r2SCAN run on trigonal strontium arsenide (Sr3As2) [P-3m1, No. 164] (remark: doubtful: it relaxed to a cell whose proportions differ from the given one's by over 8%) finished: E_f = -1.33 eV per atom [experiment: Sr3As2 (phase not stated): formation enthalpy -147.3 kcal/mol (298 K)]
WC run on orthorhombic Zn2MnPN4 [Amm2, No. 38] (remark: doubtful: it includes the strain energy of another functional's geometry) finished: E_f = -0.62 eV per atom
MACE-MPA-0 (machine-learned potential) run on rhombohedral ordered K0.5Na0.5Sr0.5Ca0.5I3 [R3, No. 146] finished: E_f = -1.69 eV per atom
TM run on rhombohedral In4BAs4Sb [R3m, No. 160] (remark: doubtful: it includes the strain energy of another functional's geometry) finished: E_f = 0.16 eV per atom
PBEsol run on rhombohedral Al2CS [R-3m, No. 166] finished: E_f = -0.45 eV per atom
r2SCAN run on monoclinic HfTiW2C3 [Cm, No. 8] finished: E_f = -0.62 eV per atom
r2SCAN run on tetragonal Rb3OsO4 [I4/mmm, No. 139] finished: E_f = -1.49 eV per atom
PBEsol run on tetragonal Fe9Co2Pd [P4/mmm, No. 123] finished: E_f = 0.03 eV per atom